DFT results

Al3GaSc2N6 [Cm], -1% [100] uniaxial strain | PBEsol | maximum first-shell bond length around scandium 2.218 angstrom | ⟨ε_⊥⟩ 0.263 %
Sc5InN6 [Cmmm], -2% biaxial strain in the (001) plane | PBEsol | maximum first-shell bond length around scandium 2.278 angstrom | ε_zz (z normal to the (001) plane) 1.278 %
In2Sc2YN5 [Imm2], -2% (001) biaxial strain | r2SCAN | maximum first-shell bond length around scandium 2.294 angstrom | ε_zz (z normal to the (001) plane) 1.193 %
Sc2GeSi [Amm2], +0.5% (001) biaxial strain | PBEsol | maximum first-shell bond length around scandium 2.984 angstrom | ε_zz (z normal to the (001) plane) -0.150 %